[GGA-PBEsol] Au (Fm-3m): bulk elastic modulus = 177 GPa [experiment: bulk modulus = 173.2 GPa (fcc, 293 K)]
[GGA-PBEsol] NbWCAs (Pmma): enthalpy of formation = -0.09 eV per atom